Simulation summary

the reaction cyclo[C(CHC)CCHCHCH]* → cyclo[C(CHC)CCCHCH]* + H* on Ru(0001); optB88-vdW//rev-vdW-DF2 (remark: not checked against measurements); ΔrE for separately adsorbed species: 0.09 eV
ligand redistribution Nb(CH₃O)₅(g) + SiH₂Cl₂(g) → Nb(CH₃O)₄Cl(g) + SiH₂ClOCH₃(g); ωB97X-D3(BJ); first reactant's reacting Nb–O bond length: 1.90 Å; Nb-O Mayer BO (reacting bond, reactant 1): 0.96; Hirshfeld charge of Nb in the first reactant: 1.00 e; length of the reacting Si–Cl bond in the second reactant: 2.04 Å; Mayer bond order (MBO) of the reactive Si–Cl bond in the second reactant: 1.18; charge on the silicon centre in the second reactant by Hirshfeld partitioning: 0.35 e